Computed values

Formula, Case, Theory, Remark, Result
wurtzite Al0.75Sc0.25N with O on 12.5% of the anion sites and compensating vacancies on 4.17% of the cation sites, "stress-free, one quasi-random Al34Sc12N42O6 cell, lowest unconstrained path found for polarization reversal in 48 formula units", HSE06 on r2SCAN+rVV10 geometries, -, calculated band gap (at the transition state) 4.0 eV
perovskite SrTiO3 with 1 Ti replaced by Hf in a supercell of 4 formula units, "(111) epitaxial film at a biaxial misfit strain of 0%, P1 phase", DD-PBE0 on r2SCAN+rVV10 geometries, not checked against measurements; for one orientation of the dopants, calculated band gap 3.8 eV
brookite (TiO2)_8 containing 2 substitutional Ce at Ti positions, "one quasi-random cell, stress-free, space group Pc", HSE06 on r2SCAN+rVV10 geometries, not checked against measurements; the brookite cell's phonons weren't tested, calculated band gap 3.7 eV
P21/c monoclinic phase of ZrO2 with Ba dopants at 3.12% of cation sites and charge-neutralizing O vacancies at 1.56% of sites, "polar-phase (001) in-plane lattice, ε_∥ = -3%, this phase in its lowest-energy epitaxial orientation, single quasirandom Zr31BaO63 supercell", r2SCAN, not checked against measurements, calculated band gap (counting any defect levels) 4.2 eV
tetragonal (P42/nmc) ZrO2 with B on 12.5% of the cation sites and compensating vacancies on 3.12% of the O sites, "stress-free, one quasi-random Zr28B4O62 cell", HSE06 on r2SCAN+rVV10 geometries, "not checked against measurements; the tetragonal cell is distorted, and is tetragonal only on average", calculated band gap (counting any defect levels) 5.2 eV
"Ca:ZrO2, monoclinic P21/c, with Ca on 3.12% of cation sites, compensating V_O on 1.56% and uncompensated V_O on 1.56% of O sites", "0 GPa, Zr31CaO62 quasirandom supercell, single configuration", LDA, not checked against measurements, calculated band gap (counting any defect levels) 1.4 eV
"Hf0.5Zr0.5O2 (polar orthorhombic, No. 29) doped with V on 6.25% of cation sites and N on 3.12% of anion sites", "0 GPa, Hf15Zr15V2O62N2 quasirandom supercell, single configuration", HSE06, not checked against measurements, calculated band gap (counting any defect levels) 3.9 eV
zincblende AlN with 6.25% Hf and 2.08% charge-compensating vacancies on the cation sublattice, "0 GPa, Al44Hf3N48 quasirandom supercell, single configuration", LDA, the same calculation in HSE06 missed its lab check, calculated band gap (counting any defect levels) 1.7 eV
"(100)-oriented 180° domain boundary in polar orthorhombic HfO2, space group Pca2_1", with the tetragonal pattern kept and the polar layers in register, HSE06 on r2SCAN+rVV10 geometries, not checked against measurements, "calculated band gap (of a single domain, on the supercell's k-mesh) 6.1 eV; calculated band gap (with the walls, on the supercell's k-mesh) 6.0 eV; VBM position relative to the single-domain VBM 0.06 eV; CBM shift with respect to the single domain -0.07 eV"
P21/c-phase Hf0.5Zr0.5O2 with an uncompensated oxygen-vacancy concentration of 1.56% of oxygen sites, "polar-phase (001) in-plane lattice, ε_∥ = -2%, this phase in its lowest-energy epitaxial orientation, single quasirandom Hf16Zr16O63 supercell", r2SCAN, not checked against measurements, calculated band gap (counting any defect levels) 1.7 eV
"Hf0.5Zr0.5O2 (polar orthorhombic, Pca2_1) co-doped with Al on 12.5% and Si on 6.25% of cation sites, with charge-compensating vacancies on 3.12% of the O sublattice", "0 GPa, Hf13Zr13Al4Si2O62 quasirandom supercell, single configuration", LDA, not checked against measurements; the polar phase is strongly distorted, calculated band gap (counting any defect levels) 3.2 eV
polar orthorhombic (Pca21) ZrO2 with Al on 3.12% of the cation sites and Ta on 3.12% of the cation sites, "stress-free, one quasi-random Zr30AlTaO64 cell, uniform polarization reversal with the polar and spacer layers swapping roles", HSE06 on r2SCAN+rVV10 geometries, the band's highest image may be no saddle; another path to the same state is lower, calculated band gap (at the transition state) 5.8 eV
rutile-phase TiO2 containing 1 Sc and 1 Ta in place of Ti atoms per 8 formula units, "lowest-energy configuration found, relaxed to zero stress, space group Cm", LDA, not checked against measurements; functionals give different space groups, calculated band gap 2.0 eV
"Pca2₁ ZrO2 with 6.25% Y on cation sites, compensated by vacancies on 1.56% of O sites", "(111) film, +2% biaxial strain, Zr30Y2O63 SQS cell, homogeneous polarization switching via Pbcm with O crossing the cation planes", HSE06 on r2SCAN+rVV10 geometries, -, calculated band gap (at the transition state) 4.8 eV
polar orthorhombic (Pca21) Hf0.5Zr0.5O2 with Ti on 6.25% of the cation sites, "(001) film, -3% biaxial strain, Hf15Zr15Ti2O64 SQS cell, homogeneous polarization switching via Pbcm with O crossing the cation planes", HSE06 on r2SCAN+rVV10 geometries, -, calculated band gap (at the transition state) 4.8 eV
antiparallel bilayer of H-WTe2 on H-MoTe2 in AbA BaB stacking, "atomic planes listed from the bottom, A/B/C for anions, layers strained to share one in-plane unit cell", HSE06 on r2SCAN+rVV10 geometries, not checked against measurements, calculated band gap 1.3 eV
Ca-doped antipolar orthorhombic Pbca HfO2 with 3.12% Ca on the cation sites and 1.56% charge-compensating O vacancies on the O sites, "polar-phase (001) in-plane lattice, ε_∥ = +3%, this phase in its lowest-energy epitaxial orientation, single quasirandom Hf31CaO63 supercell", HSE06 on r2SCAN+rVV10 geometries, not checked against measurements, calculated band gap (counting any defect levels) 5.8 eV
wurtzite AlN with Gd on 16.7% of the cation sites, "(0001) film at -2% biaxial strain, one quasi-random Al40Gd8N48 cell", LDA, the same calculation in HSE06 missed its lab check; 4f levels left out, calculated band gap (counting any defect levels) 3.3 eV
wurtzite AlN with Gd on 25% of the cation sites, "stress-free, one quasi-random Al36Gd12N48 cell, uniform polarization reversal through the layered hexagonal structure", HSE06 on r2SCAN+rVV10 geometries, 4f levels left out, calculated band gap (at the transition state) 2.4 eV
anatase polymorph of TiO2 with 1 B and 1 Ta incorporated substitutionally at Ti sites for every 8 formula units, "most stable arrangement identified, P1 cell fully relaxed at 0 GPa", DD-PBE0 on r2SCAN+rVV10 geometries, not checked against measurements, calculated band gap 3.8 eV
monoclinic (P21/c) ZrO2 with Ca on 3.12% of the cation sites and Mo on 3.12% of the cation sites, "stress-free, one quasi-random Zr30CaMoO64 cell", HSE06 on r2SCAN+rVV10 geometries, not checked against measurements, calculated band gap (counting any defect levels) 3.0 eV
perovskite SrTiO3 with 4 Ba for Sr in 8 formula units, "one quasi-random cell, (001) film clamped to the lattice of SrVO3, space group P42mc", LDA, not checked against measurements; for one orientation of the dopants, calculated band gap 1.9 eV
"Pca2₁ ZrO2 with 6.25% Zn on cation sites, compensated by vacancies on 3.12% of O sites", "0 GPa, Zr30Zn2O62 quasirandom supercell, single configuration", HSE06, not checked against measurements, calculated band gap (counting any defect levels) 5.2 eV
"h-BN-like AlN with 83.3% Ga substitution on the cation sublattice, layers constrained to be planar", "0 GPa, Ga40Al8N48 quasirandom supercell, single configuration", HSE06 on r2SCAN+rVV10 geometries, this method missed its lab check, calculated band gap (counting any defect levels) 3.0 eV